First-principles data

compound & system & method & remark & mean energy of the minority-spin V d level in the conduction band above the valence band edge [eV] & E$_{min}$ − E$_{VBM}$ of the minority-spin V d level in the conduction band [eV] & highest energy of the minority-spin V d-like states in the conduction band above the top of the valence band [eV] & occupancy f of the V-d level in the CB (minority spin) [%] & V site projection of the spin-minority V d-derived conduction-band state [%] \\
\hline
1.56 at.% V-substituted Si (Fd-3m, impurity density 7.7×10²⁰ cm⁻³) & periodically repeated neutral dopants, lattice constants fixed at the undoped r2SCAN values, no SOC & TASK on r2SCAN geometries & not checked against measurements; its carriers are neither clearly free nor bound; the valence band edge is ill-defined & 2.78 & 2.34 & 3.18 & 0.0 & 32 \\
V-substituted 4H-SiC (P63mc, 6.25% of Si atoms replaced, dopant density 3.0×10²¹ cm⁻³) & periodic array of neutral dopants, site beside 4 C (quasi-cubic), at the undoped r2SCAN lattice, no spin-orbit coupling & r2SCAN & not checked against measurements & 3.44 & 2.61 & 5.59 & 0.0 & 65 \\
0.781 at.% V-substituted Si (Fd-3m, impurity density 3.9×10²⁰ cm⁻³) & periodically repeated neutral dopants, lattice constants fixed at the undoped r2SCAN values, no SOC & LAK on r2SCAN geometries & not checked against measurements; its carriers are neither clearly free nor bound; the valence band edge is ill-defined & 2.39 & 1.91 & 3.06 & 0.0 & 32 \\